Computed values

[r²SCAN] BePb5S4Te2 [P3m1]: electron band mass = 0.43 m0
[LDA] tetragonal CsK2InBr4 [I4/mmm, tetragonal], at 2 GPa: electron band mass = 0.43 m0
[r²SCAN] tetragonal LiLa2AuO2Te2 [P-4m2, tetragonal]: electron band mass = 2.88 m0
[BEEF-vdW] rhombohedral Cs3Rb2CuBiSb [R3m, rhombohedral], at 4 GPa: electron band mass = 0.53 m0